Computed values

crystal, symmetry, system, functional, ²⁵Mg quadrupolar coupling constant CQ [MHz], site spin magnetisation (Voronoi-cell integration) [electrons]
4H-SiC, P63mc, "F_i–Mg_Si center, 4H polytype, charge +1, spin 1, on the quasi-cubic site of Si, about Cs symmetry, nucleus: Mg with 1 F at 1.78 Å, 4 C at 2.03 to 2.23 Å and 3 Si at 2.55 to 2.58 Å, part of the defect, 2.12 Å from the atom with the most spin", r2SCAN on HSE06 geometries, 5.43, 0.086
periclase (MgO), -, "B_Mg–B_Mg center, charge -1, spin 1/2, about C2v symmetry, nucleus: Mg with 6 O at 2.03 to 2.18 Å, 2.67 Å from the atom with the most spin, mean of 4 alike", DD-PBE0 on HSE06 geometries, 5.72, 0.002